{"compound": "SrCa2Po3", "space_group": "Immm", "method": "r2SCAN shifted to the HSE06 gap + SOC", "static refractive index n(0)": 2.70, "electronic contribution to the dielectric constant": 7.31, "n(589 nm)": 3.28, "static electronic birefringence": 0.001, "optical birefringence at 589 nm": 0.019, "absorption threshold for vertical transitions at α = 1 μm⁻¹ [eV]": 1.78}
{"compound": "Ca2Sn2S5", "space_group": "Cmc21", "method": "r2SCAN+rVV10 shifted to the HSE06 gap", "calculated absorption onset relative to the band gap [eV]": 0.15, "absorption threshold for vertical transitions at α = 10 μm⁻¹ [eV]": 3.18, "α_dir(589 nm) [per μm]": 2.2, "limiting efficiency of a 0.5-micrometre-thick solar cell based on the direct absorption spectrum [%]": 20.6}
{"compound": "GeI3Cl", "space_group": "Pmn21", "method": "r2SCAN+rVV10", "nearest-neighbour Ge–Cl distance [Å]": 2.15, "nearest-neighbour Ge–I distance [Å]": 2.51}
{"compound": "Al4Ga2Ag3", "space_group": "P-1", "method": "r2SCAN", "interband part of Im ε(ω) at a photon energy of 0.5 eV": 195, "interband part of Im ε(ω) at a photon energy of 0.75 eV": 96, "interband part of Im ε(ω) at a photon energy of 1 eV": 54, "interband part of Im ε(ω) at a photon energy of 1.25 eV": 35, "interband part of Im ε(ω) at a photon energy of 1.5 eV": 26, "interband part of Im ε(ω) at a photon energy of 2 eV": 20}
{"compound": "GaRh2Mg", "space_group": "Fm-3m", "method": "r2SCAN", "reflectance dip wavelength [nm]": 440, "reflectance R(λ_dip) [%]": 42}
{"compound": "Ga4Pt3RhBa2", "space_group": "P-4m2", "method": "r2SCAN", "interband part of Im ε(ω) at a photon energy of 0.5 eV": 80, "interband part of Im ε(ω) at a photon energy of 0.75 eV": 61, "interband part of Im ε(ω) at a photon energy of 1 eV": 44, "interband part of Im ε(ω) at a photon energy of 1.25 eV": 32, "interband part of Im ε(ω) at a photon energy of 1.5 eV": 22, "interband part of Im ε(ω) at a photon energy of 2 eV": 14}
{"compound": "La2RbBr6", "space_group": "C2/m", "method": "HSE06", "calculated smallest direct band-gap energy Eg,dir [eV]": 0.91}
{"compound": "Zn2Pd3Ta", "space_group": "P4/mmm", "method": "r2SCAN", "Ta-5d N(EF) per eV per Ta atom": 1.00, "Pd-4d N(EF) per eV per Pd atom": 0.20, "Zn-3d N(EF) per eV per Zn atom": 0.005}
{"compound": "AgIr4La6", "space_group": "Cmcm", "method": "r2SCAN", "nearest-neighbour La–Ir distance [Å]": 2.72, "nearest-neighbour La–Ag distance [Å]": 3.24}
{"compound": "MnCdCs2Cl6", "space_group": "Fm-3m", "method": "r2SCAN+U+rVV10", "formation enthalpy [eV atom⁻¹]": -1.89}
{"compound": "PuBa2TlO6", "space_group": "C2/m", "method": "r2SCAN", "magnetic moment [μB/atom]": 0.00}
{"compound": "CrAlTe4", "space_group": "P2/m", "method": "r2SCAN+rVV10", "avg. Bader charge (Al) [e]": 1.87, "avg. Bader charge (Cr) [e]": 0.95, "avg. Bader charge (Te) [e]": -0.70}
{"compound": "Na2Al2ZrS6", "space_group": "C2/m", "method": "r2SCAN", "energy above the hull (EAH) [meV per atom]": 43, "atomisation energy per atom [eV atom⁻¹]": 4.46, "density [g cm⁻³]": 2.84}
{"compound": "C12H14N2NiO4", "space_group": "C2/c", "method": "r2SCAN+rVV10", "separation of the two highest valence bands in the VBM spin channel [eV]": 0.02}
{"compound": "C4H6ClLiO6", "space_group": "P-1", "method": "r2SCAN+rVV10", "electron effective mass me* at 5° from a [m₀]": 2.4, "effective electron mass at 5° to the b* axis [m₀]": 14}
{"compound": "Tb(HSeO3)(SeO3)·2H2O", "space_group": "P212121", "method": "r2SCAN+rVV10", "mh* along b [m₀]": 3.3, "hole effective mass along a [m₀]": 7.1, "effective mass of holes in the c direction [m₀]": 49}